Simulation summary

amorphous TaN, ISPIN = 1 / DFT (r2SCAN) (remark: a learned potential made the glass) / Bader charge of nitrogen, averaged over all N atoms: -1.70 e / Bader charge of tantalum, averaged over all Ta atoms: 1.70 e
amorphous WN, ISPIN = 1 / DFT (r2SCAN) (remark: a learned potential made the glass) / Bader charge of nitrogen, averaged over all N atoms: -1.47 e / Bader charge of tungsten, averaged over all W atoms: 1.47 e